Computed values

formula; symmetry; theory; average bond length from Cu to its 2 closest atoms [Å]; average bond length from Ag to its 2 closest atoms [Å]
lutetium copper silver oxide (Lu3CuAg2O6); C2/m; HSE06; 1.872; 2.039
potassium copper silver carbide (K3Cu2AgC6); C2/m; r²SCAN; 1.832; 2.025